Calculated properties

## Ni$_{4}$MnCu$_{3}$ in No. 42
r²SCAN results
remark: doubtful: the cell and its end members may not have kept one structure
ΔH$_{mix}$ relative to NiCu (Pmmn) and NiMn (Pmmn): -130.8 meV/atom

## Ni$_{4}$Mn$_{3}$Cu in No. 42
r²SCAN results
remark: doubtful: the cell and its end members may not have kept one structure
ΔH$_{mix}$ relative to NiCu (Pmmn) and NiMn (Pmmn): -316.0 meV/atom